BaMg(CO3)2 [R-3c] by derived from HSE06, and from the study of self-trapping (r2SCAN+rVV10, with the carrier's self-interaction removed), with any spin-orbit correction => calculated band gap (including any spin-orbit correction) minus the self-trapped hole level depth 4.20 eV
Gd2Mo4O15 [P-1, #2] by r2SCAN+U => formation energy from the elements -2.47 eV/atom
Lu2O2S [P-3m1, #164] by r2SCAN+rVV10 => modulus of elasticity in shear 78 GPa, Young's modulus 198 GPa
Rb2Al2Sb2O7 [P-3m1] by r2SCAN => ρ_calc 4.10 g/cm^3, E_hull (compound itself excluded from the hull) -51 meV per atom, E_coh 4.92 eV/atom
Ni3RuSi2 [Pmc21], (102) surface by r2SCAN (remark: on the RuSi side of (102), next to Ni) => energy barrier for H2S dissociation from the molecularly adsorbed state (r²SCAN) 0.13 eV, E_ads(dissociated H2S, adjacent fragments, r2SCAN) -1.49 eV, r2SCAN transition-state energy for H2S dissociation -0.802 eV
Pd5SbSe [P4/mmm], (001) surface by r2SCAN => E_ad of H using r²SCAN -0.28 eV, CO adsorption energy (r2SCAN) -1.005 eV, atomic hydrogen adsorption energy minus CO adsorption energy from the r²SCAN meta-GGA 0.73 eV
yavapaiite-type SrGe(PO4)2 [C2/m, #12] by r2SCAN => modulus of elasticity in shear 60 GPa, Young's modulus 147 GPa
Al2SnO5 [C2/c, #15] by r2SCAN+rVV10 => formation energy from the elements -2.78 eV/atom